Simulation summary

Q: What does r2SCAN give for w-Al0.75Sc0.25N with 6.25% Hf and 2.08% compensating vacancies on the cation sublattice (stress-free, one quasi-random Al32Sc12Hf3N48 cell, single domain) (remark: not checked against measurements)?
A: The stress-form piezoelectric constant (e33) is 2.66 C/m2, the stress-form piezoelectric constant (e31) is -0.65 C/m2, the stress-form piezoelectric constant (e15) is -0.20 C/m2 and the effective e31 of a clamped film is -2.16 C/m2.

Task: estimate the r2SCAN ΔSCF on r2SCAN+rVV10 geometries result for a Cl atom (in Cl5Si2; bonded to Si; one of 2 alike) of reacted Si2Cl6 (split into Cl5Si2 (on Al and O) and Cl (on Al)) on bare, unpassivated (0001) surface of the α polymorph of Al2O3 (coverage 0.73 per nm²) (remark: not checked against measurements; other products may be lower).
Answer: Cl 2p3/2 core-level shift (CLS) from the line of Cl bound to Si in gas-phase Si2Cl6 -1.95 eV, Cl 2p3/2 binding-energy shift excluding final-state relaxation, relative to Cl bound to Si in gaseous Si2Cl6 -1.08 eV and final-state relaxation contribution to the Cl 2p3/2 chemical shift from chlorine bonded to silicon in the free Si2Cl6 molecule -0.87 eV

Q: What does RPBE give for interfacial F in the Rh(111)/N-TaN(0001) coincidence interface (N-terminated TaN, WC structure type) (one solute atom per 1.00 nm², matched at 16:13 surface cells, rotated by 13.9°, TaN strained by 1.5% and 1.5%) (remark: the same calculation in r2SCAN missed its lab check; an idealized interface, with no sites tried inside the TaN; the fracture surfaces are metastable)?
A: The Rice-Wang embrittlement energy per solute atom, signed negative for embrittlers and positive for cohesion enhancers, solute ending up on the TaN fracture surface is -4.82 eV.

Q: What does r2SCAN on r2SCAN+rVV10 geometries give for an N atom (bonded to 2 C and Al) of intact adsorbed Al(NMe2)3 on OH-terminated α-cristobalite SiO2(101) bearing 4.9 single Si–OH groups per square nanometer (coverage 0.61 per nm²) (remark: at best metastable, as a reacted form is lower)?
A: The Bader atomic charge q(N) in the electronic ground state is -1.49 e, the final-state Bader charge of N, including the core-hole charge is -1.29 e and the number of electrons gained by the adsorbate on core-hole formation from Bader analysis, which overestimates the charge transfer is 0.10.